Simulation summary

Al5GeNi4Ta2 (space group No. 139) by HSE06 → ΔEf -0.52 eV/atom
TiPdNiSn (space group F-43m) by r2SCAN+rVV10 → ΔEf -0.51 eV/atom
LiNaO4SiSr (space group No. 82) by OFR2 → ΔEf -2.60 eV/atom
Al4BaZn3 (space group No. 123) by PBEsol → ΔEf -0.16 eV/atom
WCu4 (space group I4/mmm) by r2SCAN → ΔEf 0.16 eV/atom
Cd4Se3Te (space group No. 166) by r2SCAN+rVV10 → ΔEf -0.58 eV/atom
cubic BaF2 (space group Fm-3m), started as C2/m by LDA → ΔEf -4.14 eV/atom [lab value: formation enthalpy = -287.9 kcal/mol (298 K)]
Y6Al2N (space group Fm-3m) by MS-B86bl → ΔEf -0.56 eV/atom